Compound  Symmetry  Case  Method  Remark  Result
aluminium trichloride  -  Cd atom occupying an Al lattice site in a sheet, on 1 of 8 sublattice sites  WC  -  total magnetization of the cell 1 μB; largest on-site spin moment 0.108 μB
Hf2N2O  I4/mmm  neutral N interstitial, 25-atom cell  r²SCAN  -  total magnetization of the cell 1 μB
Li6MgCl8  I4/mmm  Co substituting for Li, 1 in 12  GGA-PBE  -  total magnetization of the cell 2 μB; largest on-site spin moment 1.772 μB
1T-hafnium(IV) selenide  #164  Sb atom occupying a Se lattice site, on 1 of 18 sublattice sites  PBE+D3(BJ)  doubtful  total magnetization of the cell 0.163 μB; largest on-site spin moment 0.033 μB